{"compound": "Co adatom on a free-standing 1H-MoTe2 monolayer containing a single top-layer Te vacancy", "method": "r2SCAN+rVV10", "remark": "this method missed its lab check", "E_b at the lowest-energy site, relative to the free atom (positive = bound) [eV]": 4.24, "energy at the top of the pass-through barrier, relative to the atom far from the sheet [eV]": -1.75, "relative energy of the deepest site (zero: Co atom in its bulk) [eV]": 0.66, "energy relative to bulk Co at the transition state for passing through [eV]": 3.15, "energy at the most stable site relative to an adatom on the pristine sheet [eV]": -2.22, "energy at the through-sheet saddle point with respect to an adatom on the defect-free sheet [eV]": 0.27}
{"compound": "one K atom on free-standing pristine monolayer 1H-MoS2", "method": "RPBE on r2SCAN+rVV10 geometries", "remark": "the same calculation in r2SCAN+rVV10 missed its lab check", "E_b at the lowest-energy site, relative to the free atom (positive = bound) [eV]": 1.22, "energy at the top of the pass-through barrier, relative to the atom far from the sheet [eV]": 9.69}
{"compound": "isolated Hf atom on a suspended pristine 1T-HfS2 monolayer", "method": "rev-vdW-DF2 on r2SCAN+rVV10 geometries", "remark": "the same calculation in r2SCAN+rVV10 missed its lab check; may not be converged", "E_b at the lowest-energy site, relative to the free atom (positive = bound) [eV]": 4.92, "energy at the top of the pass-through barrier, relative to the atom far from the sheet [eV]": -2.54}
{"compound": "cubic Al (aluminum)", "space_group": "No. 225", "system": "pair of substitutional copper (replacing aluminum) and interstitial hydrogen atoms, 108-site supercell, pair separation 4.40 Å, 1 common host neighbor, H coordinated by 4 Al", "method": "PBEsol on rescaled r2SCAN geometries", "remark": "not checked against measurements; takes r2SCAN's k-mesh correction, which is too large for this functional", "E_bind (> 0 attractive, < 0 repulsive) [eV]": 0.018}
{"compound": "single Co atom on freestanding 1T-SnS2 monolayer with one S vacancy in the top S layer", "method": "HSE06+rVV10 on r2SCAN+rVV10 geometries", "remark": "the same calculation in r2SCAN+rVV10 missed its lab check", "E_b at the lowest-energy site, relative to the free atom (positive = bound) [eV]": 3.77, "energy at the top of the pass-through barrier, relative to the atom far from the sheet [eV]": -1.86, "energy at the most stable site relative to an adatom on the pristine sheet [eV]": -0.84, "energy at the through-sheet saddle point with respect to an adatom on the defect-free sheet [eV]": 1.06}
{"compound": "cubic Cu (copper)", "space_group": "No. 225", "system": "pair of substitutional magnesium (replacing copper) and interstitial hydrogen atoms, supercell of 108 sites, pair distance 2.02 Å, 4 shared host neighbours, H with 5 neighbouring Cu", "method": "r2SCAN", "remark": "not checked against measurements", "E_bind (> 0 attractive, < 0 repulsive) [eV]": 0.001}
{"compound": "Sb adatom on a free-standing 1H-MoS2 monolayer containing a single top-layer S vacancy", "method": "HSE06+rVV10 on r2SCAN+rVV10 geometries", "remark": "the same calculation in r2SCAN+rVV10 missed its lab check", "E_b at the lowest-energy site, relative to the free atom (positive = bound) [eV]": 3.69, "energy at the top of the pass-through barrier, relative to the atom far from the sheet [eV]": 3.92, "energy at the most stable site relative to an adatom on the pristine sheet [eV]": -3.38, "energy at the through-sheet saddle point with respect to an adatom on the defect-free sheet [eV]": 4.22}
{"compound": "one Pd atom on free-standing graphene with a 555-777 divacancy", "method": "HSE06+rVV10 on r2SCAN+rVV10 geometries", "remark": "the same calculation in r2SCAN+rVV10 missed its lab check", "E_b at the lowest-energy site, relative to the free atom (positive = bound) [eV]": 1.94, "energy at the top of the pass-through barrier, relative to the atom far from the sheet [eV]": 3.23, "energy at the most stable site relative to an adatom on the pristine sheet [eV]": -0.75, "energy at the through-sheet saddle point with respect to an adatom on the defect-free sheet [eV]": 4.42}
{"compound": "one V atom on free-standing monolayer 1H-MoSe2 with one Se vacancy in the upper face", "method": "rev-vdW-DF2 on r2SCAN+rVV10 geometries", "remark": "the same calculation in r2SCAN+rVV10 missed its lab check", "E_b at the lowest-energy site, relative to the free atom (positive = bound) [eV]": 4.33, "energy at the top of the pass-through barrier, relative to the atom far from the sheet [eV]": -2.08, "energy at the most stable site relative to an adatom on the pristine sheet [eV]": -2.17, "energy at the through-sheet saddle point with respect to an adatom on the defect-free sheet [eV]": 0.08}
{"compound": "one Ru atom on free-standing pristine monolayer h-BN, at 6% biaxial tension", "method": "HSE06+rVV10 on r2SCAN+rVV10 geometries", "remark": "the same calculation in r2SCAN+rVV10 missed its lab check", "E_b at the lowest-energy site, relative to the free atom (positive = bound) [eV]": 1.36, "energy at the top of the pass-through barrier, relative to the atom far from the sheet [eV]": 1.95}
{"compound": "one manganese atom on free-standing monolayer 1H-MoSe2 with a vacancy of one molybdenum and all its six selenium neighbours", "method": "HSE06+rVV10 on r2SCAN+rVV10 geometries", "remark": "the same calculation in r2SCAN+rVV10 missed its lab check; the empty opening is metastable; a lower state that displaces an atom of the sheet isn't counted", "E_b at the lowest-energy site, relative to the free atom (positive = bound) [eV]": 4.56, "energy at the most stable site relative to an adatom on the pristine sheet [eV]": -3.88}
{"compound": "one Al atom on free-standing monolayer 1H-WSe2 with O in place of one Se of the upper face", "method": "rev-vdW-DF2 on r2SCAN+rVV10 geometries", "remark": "the same calculation in r2SCAN+rVV10 missed its lab check", "E_b at the lowest-energy site, relative to the free atom (positive = bound) [eV]": 1.69, "energy at the top of the pass-through barrier, relative to the atom far from the sheet [eV]": 1.65, "energy at the most stable site relative to an adatom on the pristine sheet [eV]": -0.80, "energy at the through-sheet saddle point with respect to an adatom on the defect-free sheet [eV]": 2.54}
{"compound": "single Mn atom on free-standing monolayer 1H-WS2 with a single W vacancy", "method": "RPBE on r2SCAN+rVV10 geometries", "remark": "the same calculation in r2SCAN+rVV10 missed its lab check", "E_b at the lowest-energy site, relative to the free atom (positive = bound) [eV]": 7.85, "energy at the most stable site relative to an adatom on the pristine sheet [eV]": -7.90}
{"compound": "Ni adatom on substrate-free graphene with a V_2 (divacancy) defect", "method": "rev-vdW-DF2 on r2SCAN+rVV10 geometries", "remark": "the same calculation in r2SCAN+rVV10 missed its lab check", "E_b at the lowest-energy site, relative to the free atom (positive = bound) [eV]": 6.05, "energy at the most stable site relative to an adatom on the pristine sheet [eV]": -4.54}
{"compound": "one Fe atom on free-standing pristine monolayer GaS", "method": "rev-vdW-DF2 on r2SCAN+rVV10 geometries", "remark": "the same calculation in r2SCAN+rVV10 missed its lab check", "E_b at the lowest-energy site, relative to the free atom (positive = bound) [eV]": 2.97, "energy at the top of the pass-through barrier, relative to the atom far from the sheet [eV]": -0.75}
{"compound": "single Fe atom on free-standing graphene with a divacancy whose rim is decorated with one H on each of its 4 atoms", "method": "rev-vdW-DF2 on r2SCAN+rVV10 geometries", "remark": "the same calculation in r2SCAN+rVV10 missed its lab check", "E_b at the lowest-energy site, relative to the free atom (positive = bound) [eV]": 1.77, "energy at the top of the pass-through barrier, relative to the atom far from the sheet [eV]": -1.00, "energy at the most stable site relative to an adatom on the pristine sheet [eV]": -1.22, "energy at the through-sheet saddle point with respect to an adatom on the defect-free sheet [eV]": -0.46}